Computed values

CaMgTeSO8 in P3m1; HSE; calculated band gap 4.7 eV
hexagonal Nb$_3$GeO$_6$ in P6$_3$22, No. 182, +1.6% biaxial (0001) strain at constant perpendicular cell length; DFT-LDA; density of states within about 0.4 eV of the Fermi level 0.427 states/eV per atom
HfGeSi2O8 in P3; PET-OMAD-S (machine-learned potential); lowest optical phonon at the zone centre (negative if imaginary) -41.15 cm⁻¹
tetragonal ordered Ta$_3$Al$_{0.5}$Ga$_{0.5}$ in P-4m2, No. 115; GGA-PBEsol; formation energy -0.1 eV per atom
orthorhombic ZnHg$_3$S$_2$Se$_2$ in Fmm2, No. 42; GGA-PBEsol (remark: without LO-TO splitting); highest zone-center phonon 284 cm⁻¹
rhombohedral Bi$_2$Te$_3$ in R-3m, No. 166, ε_[0001] = +2.4%, uniaxial; r²SCAN; electron effective mass 0.13 electron masses; vs experimental value: unstrained Bi2Te3 (tetradymite, R-3m): electron mass = 0.58 m_e (density-of-states)
FeC4N6 in P42/mnm; GGA-PBEsol; hole mass (harmonic mean over directions) 1.255 m_e; shear modulus (Hill average) 20.25 GPa; Young's modulus (Hill average) 55.56 GPa; elastic constant C11 59.85 GPa; elastic constant C12 53.17 GPa
orthorhombic AgF$_2$ in Immm, No. 71; rev-vdW-DF2; density of states within about 0.2 eV of the Fermi level 0.586 states/eV per atom; mean Fermi velocity 1.926 10⁵ m/s
cubic Cr$_3$Sn in Pm-3n, No. 223; r²SCAN; density of states within about 0.2 eV of the Fermi level 0.934 states/eV per atom; elastic constant C44 90.06 GPa
tetragonal Co$_2$Ni$_3$ in I4/mmm, No. 139; vdW-DF-cx; density of states within about 0.2 eV of the Fermi level 1.024 states/eV per atom; spin polarisation near the Fermi level -70.35 %; largest spin moment on one atom 1.627 μB
orthorhombic Ti$_2$PtAl$_3$ in Cmmm, No. 65; PET-OMat-S (machine-learned potential); volume 16 Å³ per atom
C5H3ClN2O2 in P1, at 2 GPa; CAM-B3LYP; calculated band gap 6.4 eV
MoS2 in R-3m; DFT-LDA; density of states within about 0.2 eV of the Fermi level 0.422 states/eV per atom; mean Fermi velocity 3.743 10⁵ m/s
Ga4SiC4 in P63mc, on the lattice of Al4SiC4; r²SCAN; elastic constant C33 450.0 GPa; elastic constant C44 118.5 GPa; Poisson's ratio (Hill average) 0.240; longitudinal speed of sound in a polycrystal 8.237 km/s; transverse speed of sound in a polycrystal 4.819 km/s; elastic Debye temperature 711.5 K
rhombohedral CaInAsSe in R3m, No. 160; GGA-PBEsol; elastic constant C11 62.01 GPa; elastic constant C12 31.92 GPa; elastic constant C13 28.96 GPa; elastic constant C33 74.39 GPa; elastic constant C44 -2.41 GPa
monoclinic B$_2$SbAs in Cm, No. 8, ε_[100] = +1%, uniaxial; evGW0@r2SCAN; calculated smallest direct gap 1.252 eV
monoclinic Cs$_2$RbKCd$_4$P$_4$ in C2/m, No. 12; r²SCAN; electron effective mass 0.08 electron masses
PtAlIn in P4/nmm, +2.25% uniaxial strain along [100]; r²SCAN; density of states within about 0.2 eV of the Fermi level 0.371 states/eV per atom; uniaxial stress, positive in tension 2.411 GPa
tetragonal Ta$_4$Zr in I4/m, No. 87; EAM (force field); elastic constant C44 78.04 GPa; Poisson's ratio (Hill average) 0.342; longitudinal speed of sound in a polycrystal 4.289 km/s; transverse speed of sound in a polycrystal 2.103 km/s; elastic Debye temperature 264.6 K
Co2Ag3Al2 in C2/m, -2.4% biaxial strain in the (001) plane; MACE-MPA-0 (machine-learned potential); energy relative to the unstrained cell 4.485 meV/atom; mean in-plane stress, positive in tension -2.066 GPa
Hg3Mn4S3Te4 in R3m; PET-OMat-S (machine-learned potential); shear modulus (Hill average) 12.18 GPa; Young's modulus (Hill average) 33.08 GPa; elastic constant C11 56.50 GPa; elastic constant C12 28.60 GPa; elastic constant C13 28.98 GPa; elastic constant C33 65.71 GPa
Pb4SnS4Te in I4mm, +1% uniaxial strain along [100]; HSE; calculated smallest direct gap 0.931 eV
tetragonal MgPdAu$_6$ in I4/mmm, No. 139, ε$_{biax}$ = -0.8% in the (001) plane; r²SCAN; reflectance at 589 nm 63.54 %; refractive index at 589 nm 1.604; extinction coefficient at 589 nm 3.288; refractive index at 193 nm 1.388; extinction coefficient at 193 nm 1.513
trigonal Sn$_2$PtS$_3$Se$_3$ in P3m1, No. 156, at p = 4.5 GPa; HSE06+D3; lattice constant a 3.652 Å; lattice constant c 16.03 Å; density 6.868 g/cm³; mean distance to the nearest neighbour 2.527 Å; shortest distance from Pt to its first shell of neighbours 2.400 Å; longest distance from Pt to its first shell of neighbours 2.463 Å
cubic RuNiCoGa in F-43m, No. 216; r2SCAN+rVV10; magnetic moment 0.7 μB per atom
Ag2AlInSTe3 in P1; HSE; electron effective mass 0.14 electron masses
monoclinic ZrMoSe$_2$Te$_2$ in P2/m, No. 10; rVV10; density of states within about 0.2 eV of the Fermi level 0.640 states/eV per atom; spin polarisation near the Fermi level -5.78 %; shear modulus (Hill average) 23.25 GPa; Young's modulus (Hill average) 57.42 GPa; largest spin moment on one atom 0.347 μB; Poisson's ratio (Hill average) 0.235
Ti2CoNiSi4 in Pm; r2SCAN+rVV10; density of states within about 0.2 eV of the Fermi level 0.387 states/eV per atom
CO14 in R-3m; DD-r2SCANH; calculated smallest direct gap 10.37 eV; median energy of the optical transitions 16.45 eV
RbCaSbBr6 in P-31m; r²SCAN; hole mass (harmonic mean over directions) 1.930 m_e; energy relative to the P312 order 67.83 meV/atom
hexagonal FeB$_2$ in P6/mmm, No. 191; PET-OMat-S (machine-learned potential); elastic constant C44 66.14 GPa; Poisson's ratio (Hill average) 0.282; longitudinal speed of sound in a polycrystal 7.538 km/s; transverse speed of sound in a polycrystal 4.155 km/s; elastic Debye temperature 711.1 K
orthorhombic LuGaO$_3$ in Imma, No. 74; SevenNet-0+D3(BJ) (machine-learned potential); lowest optical phonon at the zone centre (negative if imaginary) -110.7 cm⁻¹